First-principles data

According to PBEsol, MgS (space group P63mc) (-0.75% biaxial strain in the (11-20) plane) has a static dielectric constant of 6.7. Experimentally, unstrained MgS (rock salt, Fm-3m) has a static permittivity of 11.
According to PBEsol, anatase-type ZrO2 (space group I41/amd) (+1% biaxial strain in the (001) plane) has a static dielectric constant of 16.6. As measured, unstrained ZrO2 (phase not stated) has a static permittivity of 25 (approximate value).
According to PBE, ScAlO3 (space group R3m) has a static dielectric constant of 15.7.
At the PBEsol level, Ti2Pt2GeSi (space group P-4m2, no. 115) ((001) in-plane biaxial strain of +0.75%) (remark: doubtful) shows a static dielectric constant of 23.7.
At the PBEsol level, Ga2S2Te (space group I41md, no. 109) (under biaxial strain of +3.6% in the (001) plane, other dimensions fixed) shows a static dielectric constant of 9.3.
According to PBEsol, lithium calcium germanate (space group I-42m, no. 121) has a static dielectric constant of 10.1.
According to r2SCAN, BeZnS2 (space group R3m, no. 160) ((0001) in-plane biaxial strain of +3%) has a static dielectric constant of 8.6.
At the PBEsol level, AlBNP (space group P3m1) (-1% biaxial strain in the (0001) plane) (remark: doubtful) shows a static dielectric constant of 10.3.